## Ti2NbVN4 (Pmmm)
PBEsol results
heat of formation: -1.57 eV/atom

## monoclinic Al3 As1 P2 (Cm, monoclinic)
PBEsol results
hole effective mass mh* harmonically averaged over directions: 0.379 m_e